Simulation summary

PBEsol run on Ti2Mo2CN (space group No. 119), (100) facet, 6.3 Å thick film finished: mean distance to the nearest neighbour = 2.003 Å, distance between the film's outermost nuclei = 4.584 Å, shortest distance between two atoms = 1.963 Å
PBEsol run on α-WSi2, (001) facet, 11.7 Å thick film finished: density of states within about 0.2 eV of the Fermi level = 0.505 states/eV per atom
PBE run on Ni3Fe (space group I4/mmm), (100) surface, 3.5 Å film finished: surface energy = 2.2 J/m2
PBE+D3(BJ) run on beta-Si3N4 (space group P63/m), S substituting for N (site 2 of 2), 1 in 24 (remark: doubtful: it includes the strain energy of another functional's geometry) finished: substitution energy = 5.5 eV
SevenNet-0 (machine-learned potential) run on Au-Cu-Sn compound AuCuSn2 (space group No. 164) finished: shear modulus (Hill average) = 14.58 GPa, Young's modulus (Hill average) = 41.09 GPa, elastic constant C11 = 93.58 GPa, elastic constant C12 = 73.84 GPa, elastic constant C13 = 60.33 GPa, elastic constant C33 = 102.8 GPa
LDA run on Mn-Fe-Co compound MnFeCo (space group No. 156) finished: formation energy = -0.1 eV/atom
LDA run on MgZnO2 (space group P4/mmm), (110) surface, 4.3 Å film finished: electron affinity = 3.6 eV
PBE run on magnesium zinc oxide Mg5ZnO6 (space group No. 12), N substituting for O (next to 5 Mg and 1 Zn), 16.7% N substitution (remark: doubtful: the moment doesn't fit the electron count, so bands are partly filled on this k-mesh) finished: net spin moment of the cell = 0.778 μB, largest spin moment on one atom = 0.359 μB
PBEsol run on titanium cobalt germanide TiCoGe (space group No. 189) finished: volume = 13 Å³/atom
PBE run on indium gallium antimonide InGa2Sb3 (space group No. 44) finished: lattice constant a = 4.492 Å, lattice constant b = 13.47 Å, lattice constant c = 6.357 Å, density = 5.347 g/cm³, mean distance to the nearest neighbour = 2.718 Å, shortest distance between two atoms = 2.693 Å
PBEsol run on hafnium niobium nitride HfNbN2 (space group No. 59) finished: density of states within about 0.2 eV of the Fermi level = 0.298 states/eV per atom
PBE run on covellite CuS, (0001) facet, 22.0 Å thick film finished: density of states within about 0.2 eV of the Fermi level = 0.260 states/eV per atom
rVV10 run on W4Se5Te3 (space group No. 8) finished: computed widest gap near the Fermi level = 0.740 eV, computed gap between filled and empty levels = 0.740 eV
PBEsol run on Zr-Ga compound Zr3Ga2 (space group No. 127) finished: density of states within about 0.4 eV of the Fermi level = 1.045 states/eV per atom
PBE+D3(BJ) run on tungsten molybdenum telluride WMoTe4 (space group No. 8) finished: volume = 24 Å³/atom
HSE06 run on indium aluminum antimonide InAl4Sb5 (space group No. 8) finished: computed widest gap near the Fermi level = 1.368 eV, computed gap between filled and empty levels = 1.368 eV
PBEsol run on In-Bi compound InBi (space group No. 129), (100) facet, 14.9 Å thick film finished: density of states within about 0.2 eV of the Fermi level = 0.440 states/eV per atom
PBEsol run on orthorhombic ZnSiN2 (space group No. 33) finished: volume = 10 Å³/atom
PET-MAD-S 1.6 (machine-learned potential) run on titanium carbide Ti4C3 (space group No. 166), Hg substituting for Ti (site 2 of 2), 1 of 16 replaced finished: substitution energy = 3.6 eV
PET-MAD-S 1.6 (machine-learned potential) run on cadmium zirconium nitride CdZrN2 (space group No. 166) finished: bulk modulus = 181 GPa
r²SCAN run on molybdenum nitride MoN (space group No. 194), W substituting for Mo (site 1 of 2), 6.25% W substitution finished: density of states within about 0.4 eV of the Fermi level = 0.380 states/eV per atom
r²SCAN run on 6R-CaSi2 (space group No. 166), neutral Si vacancy (site 2 of 2), Si-rich limit, 24-atom supercell finished: formation energy = 2.5 eV
SevenNet-0 (machine-learned potential) run on scandium gallium oxide ScGaO3 (space group No. 12) finished: bulk modulus = 138 GPa
PBE run on SnSi2Ge3 (space group No. 119), (100) facet, slab thickness 4.1 Å, H-passivated finished: distance between the film's outermost nuclei other than H = 2.144 Å, shortest distance between two atoms other than H = 2.395 Å